Computed values

Aluminum on the tin site next to niobium on the tin site (Al_Sn–Nb_Sn) in rutile O2Sn (charge +1, spin 1/2, about Cs symmetry, nucleus: Sn with 6 O at 2.07 to 2.08 Å, 4.61 Å from the atom with the most spin) was studied in DD-PBE0 on HSE06 geometries (remark: the isotropic part lacks core polarization), where its a_iso(¹¹⁹Sn) equals 16.0 MHz and its ¹¹⁹Sn dipolar hyperfine coupling T (A∥ = a_iso + 2T) equals 0.39 MHz.